Calculated properties

Crystal, Symmetry, Case, Functional, Remark, Net spin on all the F atoms [electrons], Net spin on all the O atoms [electrons], Net spin on all the Y atoms [electrons]
cubic Y2O3, Ia-3, "F on O's site next to F on O's site, charge +1, spin 1/2, about C1 symmetry", HSE, this charge is never the stable one, 0.19, 0.29, 0.53